Formula & Space group & System & Theory & Remark & Result \\
\hline
Sr3CaRu4P4 & I4mm & - & PET-OMat-S (machine-learned potential) & - & shear modulus (Hill average) 30.90 GPa; Young's modulus (Hill average) 72.07 GPa; highest zone-centre vibration of the computed cell 368.3 cm⁻¹; Poisson's ratio (Hill average) 0.166; longitudinal speed of sound in a polycrystal 3.995 km/s; transverse speed of sound in a polycrystal 2.527 km/s \\
As$_{4}$S$_{3}$O & P1 & - & N12-SX & - & computed band gap 1.12 eV \\
LiTlC & F$\bar{4}$3m & - & DFT (PBEsol) & without LO-TO splitting & top optical phonon 328 cm-1 \\
W$_{2}$Al & I4/mmm & same cell size and shape as V$_{2}$Al & r2SCAN meta-GGA & - & lowest optical phonon at the zone centre (negative if imaginary) 173.3 cm⁻¹ \\
Cd$_{3}$Cu$_{2}$ZnO$_{6}$ & C2 & - & DFT (PBEsol) & - & density 5.225 g/cm³; mean distance to the nearest neighbour 2.005 Å; lattice constant a 8.178 Å; lattice constant b 8.395 Å; lattice constant c 5.804 Å; β of the conventional cell 93.55 ° \\
ZrVCo & Imma & - & HSE06 hybrid DFT & doubtful: it relaxed to a cell whose proportions differ from the given one's by over 8% & volume 14.7 Å³/atom \\
Au$_{8}$Mn$_{3}$Cu & C2/m & - & SevenNet-0 (machine-learned potential) & - & elastic Debye temperature 118.7 K \\
SrCu$_{2}$Te$_{2}$ & P$\bar{3}$m1 & - & r2SCAN meta-GGA & without LO-TO splitting & top optical phonon 146 cm-1 \\
Ga$_{5}$AlAs$_{6}$ & C222 & - & r2SCAN meta-GGA & - & lowest optical phonon at the zone centre (negative if imaginary) 79.52 cm⁻¹; mean lattice thermal conductivity at 300 K 31.16 W/(m K); mean lattice thermal conductivity at 300 K with a single isotope of each element 31.68 W/(m K) \\
PtTeCl2 & P-1 & - & rVV10 & doubtful & hole mass (harmonic mean over directions) 1.279 m_e \\
RuIr$_{2}$Ag & P3m1 & - & DFT (PBEsol) & - & energy of formation 0.23 eV/atom \\
CdLaLuSiO$_{6}$ & R3 & - & r²SCAN+D4 & - & energy of formation -3.02 eV/atom \\
RbScCdF$_{6}$ & P312 & - & r2SCAN meta-GGA & - & mean electron mass 0.69 m_e \\
ZrIn$_{3}$ & I4/mmm & +2.4% (001) biaxial strain & HSEsol & - & computed band gap 0.00 eV \\
Ba3Hf2ZrO9 & P-3m1 & - & HSE06 hybrid DFT & - & computed band gap 5.01 eV \\
NbWMo$_{2}$ & P4/mmm & - & AM05 & - & volume 15.8 Å³/atom \\
Ba2MgS2Br2 & I4/mmm & - & r2SCAN meta-GGA & - & volume 29.4 Å³/atom \\
Cu$_{3}$UO$_{4}$ & I4/mmm & - & r2SCAN meta-GGA & - & net moment 0.13 μB/atom \\
Cs$_{2}$RbKS$_{2}$ & P$\bar{4}$m2 & - & DFT (PBEsol) & doubtful & hole mass (harmonic mean over directions) 2.112 m_e \\
Li$_{2}$SrSnTe$_{4}$ & I$\bar{4}$2m & - & HSE06 hybrid DFT & - & computed band gap 1.19 eV \\
KBiSSe & R3m & - & AFQMC & - & cohesive energy 3.176 eV/atom \\
Sc4In3N7 & R-3m & - & r2SCAN meta-GGA & - & hole mass (harmonic mean over directions) 0.425 m_e \\
AgInSn2 & P4/mmm & - & DFT-LDA & - & density of states within about 0.2 eV of the Fermi level 0.383 states/eV per atom; mean Fermi velocity 9.729 10⁵ m/s \\
CsRbCaH$_{4}$ & I4mm & - & r²SCAN+D4 & - & lowest optical phonon at the zone centre (negative if imaginary) 54.86 cm⁻¹; mean electronic relative permittivity 2.925; long-wavelength refractive index (mean over directions) 1.710; birefringence (extraordinary less ordinary index) -0.013 \\